Computed values

| Formula | Symmetry | Theory | Electronic density of states at the Fermi level N(EF) [per eV per atom] |
|---|---|---|---|
| Ca2HfIr4Ge3 | P-4m2 | r2SCAN | 0.43 |
| Mg-Ag-In compound MgAg2In | P6_3/mmc, #194 | r2SCAN | 0.22 |
| Ru-Ir-Ga compound RuIr2Ga3 | Cmmm, #65 | r2SCAN | 0.19 |
| Y-Cr-Bi compound Y6CrBi2 | P-62m, #189 | r2SCAN+rVV10 | 0.51 |
| holmium selenide (HoSe2) | P4/nmm, #129 | r2SCAN | 0.13 |
| Co2La2P2N | C2/m, #12 | r2SCAN | 0.70 |
| Sr-In-Sn compound SrIn2Sn | P2_1/m, #11 | r2SCAN | 0.29 |
| Y-Sc-Mg compound Y2ScMg6 | P6/mmm, #191 | r2SCAN | 0.83 |
| BiLa4Sb2N2 | C2/m, #12 | r2SCAN+rVV10 | 0.18 |
| Ti2PtGa | P4/mmm | r2SCAN | 0.73 |
| Y-Ir-Ga-Al compound YIrGaAl4 | P4/mmm, #123 | r2SCAN | 0.22 |
| PdCu4Au3 | Pmma | r2SCAN | 0.27 |